DFT results

crystal  case  theory  remark  result
non-crystalline In–Ga–Zn oxide with [In]:[Ga]:[Zn] = 2:1:3  O atom (neighbours Zn at 1.94 Å (which has 3 O), Zn at 1.97 Å (3 O), Zn at 2.01 Å (4 O), Zn at 2.06 Å (4 O); 3.24 Å from the defect) at an O vacancy (charge 0; the missing O was bonded to 2 In and 2 Zn; nearest metals In at 1.3 Å, Zn at 2.1 Å, In at 2.4 Å, Zn at 3.1 Å and Zn at 3.1 Å), smeared by 1 eV, energy axis anchored to the peak position measured for ZnO  r2SCAN with half a core hole  not checked against measurements; a learned potential made the glass  absolute height of the 1st of 4 peaks in the oxygen K-edge absorption spectrum 1.14 Mb; O K-edge absorption cross section at the 2nd of 4 peaks 1.08 Mb; σ_abs at the 3rd of 4 O K-edge peaks 0.80 Mb; σ_abs at the 4th of 4 O K-edge maxima 0.66 Mb
non-crystalline In–Ga–Zn oxide with [In]:[Ga]:[Zn] = 3:2:1  O atom (neighbours Ga at 1.82 Å (which has 4 O), Zn at 1.95 Å (4 O), Ga at 1.98 Å (5 O)), pristine, quenched model 6, 1 eV broadening, energies calibrated against the measured ZnO peak  LAK with a full core hole on r2SCAN geometries  not checked against measurements; a learned potential made the glass  absolute height of the 1st of 3 peaks in the oxygen K-edge absorption spectrum 1.22 Mb; O K-edge absorption cross section at the 2nd of 3 peaks 0.68 Mb; σ_abs at the 3rd of 3 O K-edge peaks 0.35 Mb
non-crystalline In–Ga–Zn oxide with [In]:[Ga]:[Zn] = 1:4:1  O atom (neighbours Ga at 1.84 Å (which has 4 O), Zn at 1.99 Å (4 O), In at 2.11 Å (6 O); 2.58 Å from the defect) at an O vacancy (charge 0; the missing O was bonded to 2 Ga and 1 Zn; nearest metals Ga at 1.5 Å, Ga at 1.6 Å, Zn at 2.2 Å, Zn at 3.6 Å and Zn at 3.6 Å), smeared by 1 eV, energy axis anchored to the peak position measured for ZnO  r2SCAN with half a core hole  not checked against measurements; a learned potential made the glass  absolute height of the 1st of 3 peaks in the oxygen K-edge absorption spectrum 1.09 Mb; O K-edge absorption cross section at the 2nd of 3 peaks 1.01 Mb; σ_abs at the 3rd of 3 O K-edge peaks 0.52 Mb
amorphous In-Ga oxide (In:Ga = 2:1)  O atom (neighbours Ga at 1.92 Å (which has 4 O), Ga at 1.93 Å (6 O), In at 2.23 Å (4 O), In at 2.62 Å (7 O); 2.34 Å from the defect) at an O vacancy (charge 0; the missing O was bonded to 2 In and 1 Ga; nearest metals In at 1.5 Å, In at 1.8 Å, Ga at 1.9 Å, Ga at 3.5 Å and In at 3.6 Å), 1 eV broadening, energy scale calibrated to ZnO's measured peak  r2SCAN with a full core hole  not checked against measurements; a learned potential made the glass  absolute height of the 1st of 3 peaks in the oxygen K-edge absorption spectrum 0.98 Mb; O K-edge absorption cross section at the 2nd of 3 peaks 0.94 Mb; σ_abs at the 3rd of 3 O K-edge peaks 0.46 Mb
a-In-Zn-O (cation ratio In:Zn = 5:1)  O atom (neighbours In at 2.11 Å (which has 5 O), In at 2.25 Å (6 O), In at 2.30 Å (5 O), In at 2.34 Å (6 O); 2.25 Å from the defect) at an O vacancy (charge +2; the missing O was bonded to 4 In; nearest metals In at 2.3 Å, In at 2.7 Å, In at 2.7 Å, In at 2.8 Å and In at 3.4 Å), smeared by 1 eV, energy axis anchored to the peak position measured for ZnO  r2SCAN with a full core hole  not checked against measurements; a learned potential made the glass  absolute height of the 1st of 2 peaks in the oxygen K-edge absorption spectrum 1.38 Mb; O K-edge absorption cross section at the 2nd of 2 peaks 0.74 Mb